First-principles data

compound; space group; case; theory; remark; highest Γ-point phonon frequency [1/cm]
Ca₂RbCl₅; Immm; sheared by +1.2% between the [010] and [100] axes; LDA; without LO-TO splitting; 283
NbHfCN; P4/mmm; -; BEEF-vdW; without LO-TO splitting; 561
InGeSb2; R-3m; -; PBEsol; without LO-TO splitting; 135
Ba₂HFCl₂; P4̄m2; -; vdW-DF2; without LO-TO splitting; 818
In₂Al₃As₃Bi₂; R3m; in the unit cell of In₂Al₃As₃Sb₂; PET-OMat-S (machine-learned potential); without LO-TO splitting; 337
InAgGeO₄; I4̄; -; MACE-MPA-0 (machine-learned potential); without LO-TO splitting; 727
Cu₂SrBaS₂F₂; P4mm; -; r²SCAN; without LO-TO splitting; 310
PdY; Cmcm; under uniaxial strain of +2.4% in the [010] direction, other dimensions fixed; r²SCAN; without LO-TO splitting; 156
CuNiY; P6̄m2; -; HSE06; without LO-TO splitting; 227
Sc2TeSe3; P1; -4.5% biaxial strain in the (010) plane, other dimensions held; PET-OMat-S (machine-learned potential); without LO-TO splitting; 298
cubic perovskite cesium magnesium chloride; Pm3̄m; pressure: 1 GPa; BLYP; without LO-TO splitting; 200
Ta6CN5; P-6m2; -; PET-OMat-S (machine-learned potential); without LO-TO splitting; 673
Mn₂LuSb₂; P3̄m1; -; r²SCAN; without LO-TO splitting; 194
SrCaMgPAs; Cmc21; at 1.5 GPa; MACE-MPA-0 (machine-learned potential); without LO-TO splitting; 314
CdHg3S4; I-42m; -; PBEsol; without LO-TO splitting; 282
CdSn2As2; R-3m; -; LDA; without LO-TO splitting; 180
Al₂CuIrW₂; F222; -; PET-OMAD-S (machine-learned potential); without LO-TO splitting; 381
Cr3Si-type RhNb₃; -; (111) plane strained biaxially by +1%; MACE-MPA-0 (machine-learned potential); without LO-TO splitting; 244
LaCoZnGa2; I-4m2; -; PBEsol; without LO-TO splitting; 235
Cu₂YLaO₂Te₂; P4mm; -; r²SCAN; without LO-TO splitting; 443
L12 Rh₃Ti; -; +3% uniaxial deformation along [001]; r²SCAN; without LO-TO splitting; 217
merenskyite (palladium ditelluride); -; -1% uniaxial deformation along [112̄0]; PBEsol; without LO-TO splitting; 186
W3MoS2Se6; P3m1; +0.75% biaxial strain in the (0001) plane; rVV10; without LO-TO splitting; 393
thionyl chloride (SOCl₂); P2₁/m; -; rVV10; without LO-TO splitting; 1173